DFT results

a La3FeAu(0 1 0) slab (space group C2/m, monoclinic) (7.7-Å-thick slab) was studied in HSE06, where its total magnetic moment per atom equals 0.14 μB per atom.
a NbMnCoGa(1 1 0) slab (space group F-43m, cubic) (6.2-Å-thick slab) was studied in LDA, where its total magnetic moment per atom equals 0.51 μB per atom.
Within r2SCAN, a D022 VAl3(1 0 0) slab (space group I4/mmm, tetragonal) (3.7-Å-thick slab) is found to have a total magnetic moment per atom of 0.46 μB per atom.
Within rev-vdW-DF2, a (100) film of WRh2Co (about 8 Å thick ({0001} on the underlying hexagonal axes), with Ir for the outermost Co) is found to have a total magnetic moment per atom of 0.14 μB per atom.
Fe5Co4Pd (space group P4/m) was studied in r2SCAN+rVV10, where its total magnetic moment per atom equals 2.30 μB per atom.
HoMn2Si2 (space group I4/mmm) was studied in r2SCAN, where its total magnetic moment per atom equals 1.71 μB per atom. In the lab, it shows a saturation moment per atom of 1.33 μB (ThCr2Si2 type, powder, 4.2 K, at 20 kOe, Faraday method).
The (110) surface of TiPd2Zn3 (space group P4mm) (9.0 Å film) was studied in r2SCAN, where its total magnetic moment per atom equals 0.15 μB per atom.
Within SCAN+rVV10, HfV2MoO6 (space group R3, rhombohedral) is found to have a total magnetic moment per atom of 0.33 μB per atom.
a TlMnCl3(0 1 0) slab (space group Pnma, orthorhombic) (5.6-Å-thick slab) was studied in r2SCAN, where its total magnetic moment per atom equals 1.00 μB per atom.
an Ag2PdCoF6(1 1 0) slab (space group P-1, triclinic) (12.8-Å-thick slab) was studied in HSEsol, where its total magnetic moment per atom equals 0.30 μB per atom.
Within LDA, MnBiS2Br (space group C2/m, monoclinic) (remark: not the ground state) is found to have a total magnetic moment per atom of 1.00 μB per atom.
IrRhCo2Al4 (space group P4/mmm, tetragonal) was studied in PBEsol, where its total magnetic moment per atom equals 0.04 μB per atom.